DFT results

## Ga2PAs in Pmn21, +2% (001) biaxial strain, out-of-plane dimension fixed
HSE06@PBE results
computed bandgap energy: 1.57 eV
measured: unstrained GaP0.5As0.5 (alloy, F-43m): band gap = 2.05 eV

## Cu2TiWO6 in R3, at p = 6 GPa
SevenNet-0+D3(BJ) (machine-learned potential) results
atomic volume: 10.4 Å³ per atom

## NiCu4Al2 in R3m
GGA-PBE results
heat of formation: -0.09 eV atom⁻¹

## Sn2AsF in Pmn21
rev-vdW-DF2 results
effective mass of electrons: 0.22 m0

## MgCaAl4O8 in F-43m
MACE-MPA-0 (machine-learned potential) results
remark: without LO-TO splitting
highest-frequency Γ mode without LO–TO splitting: 795 cm-1

## marcasite-type iron diselenide, +3% strain along the [001] axis, no transverse cell relaxation
HSE results
remark: doubtful
computed bandgap energy: 1.74 eV
measured: unstrained FeSe2 (Pnnm): band gap = 0.9 eV

## Y2Al3B3N8 in Pm, fixed In2Al3B3N8 cell
GGA-PBEsol results
computed E_g^dir: 1.239 eV

## tantalum(IV) sulfide (TaS2), ultrathin sheet, in-plane ε_xx = ε_yy = -1.6%
GGA-PBEsol results
average distance from each atom to its closest neighbor: 2.446 Å
height difference Δz between the highest and lowest atoms: 3.147 Å
shortest Ta nearest-neighbour distance: 2.446 Å
distance from Ta to its farthest first-shell neighbor: 2.446 Å

## In2GaSe3 in P-3m1
GGA-PBE results
density of states N(E) averaged over approximately E_F ± 0.2 eV: 0.387 states/eV per atom

## GaHO2, ultrathin sheet, fixed AuHO2 cell
GGA-PBE results
ionization potential (IP): 6.00 eV

## ScCu2GaO4 in P-3m1
GGA-PBEsol results
lowest zone-center optical phonon frequency (negative if imaginary): 42.94 cm-1
ε_∞ (isotropic average): 6.064
n_∞ (orientational average): 2.463

## Al3As2Sb in I-4m2
PBE+D3(BJ) results
hole effective mass m_h* harmonically averaged over directions: 0.213 m0

## TaNbAsP in Cm, +2.4% [010] uniaxial strain
SevenNet-l3i5 (machine-learned potential) results
atomic volume: 17.1 Å³ per atom

## B4N3P in P-43m
optB88-vdW results
atomic volume: 7.4 Å³ per atom

## HfTiW2Si4 in Pm
PET-OMat-S (machine-learned potential) results
lowest zone-center optical phonon frequency (negative if imaginary): 93.57 cm-1

## L10 NiCu in P4/mmm, biaxial ε_∥ = -2.4%, (001) plane
GGA-PBEsol results
computed bandgap energy: 0.00 eV

## CsRbCd2F6 in Fm-3m
WC results
computed bandgap energy: 3.06 eV

## NaGaSeTe, sheet, on the lattice of InGaSeTe
r²SCAN results
remark: doubtful
work function Φ: 4.77 eV

## fluorite-type stannic oxide
GGA-PBE results
remark: doubtful
density of states N(E) averaged over approximately E_F ± 0.2 eV: 0.016 states/eV per atom

## Heusler LaAg2In, biaxial ε_∥ = +0.75%, (110) plane
GGA-PBE results
density of states N(E) averaged over approximately E_F ± 0.2 eV: 0.412 states/eV per atom
average electron speed at the Fermi level: 6.072 10⁵ m/s
strain energy per atom: 0.695 meV atom⁻¹
mean biaxial stress (tension positive): 0.618 GPa

## SnGe2SiO8 in Immm, +4.5% strain along the [001] axis, no transverse cell relaxation
PBE+D3 results
hole effective mass m_h* harmonically averaged over directions: 1.474 m0

## Cd4BeZnSe2Te4 in P3m1
GLLB-SC results
effective mass of electrons: 0.11 m0

## HfPtS4, sheet, +1.5% biaxial strain in its plane
GGA-PBEsol results
ionization potential (IP): 6.14 eV

## Sr2MgGe2O7 melilite, +0.5% [001] uniaxial strain
GGA-PBE results
computed E_g^dir: 3.866 eV